Calculated properties

At the r2SCAN+U level, cubic perovskite BaMnO₃ shows a net spin moment of 0.00 μB/atom.
According to r2SCAN meta-GGA, Ta₃W₆Mo (P4/mmm, tetragonal) has a net spin moment of 0.00 μB/atom.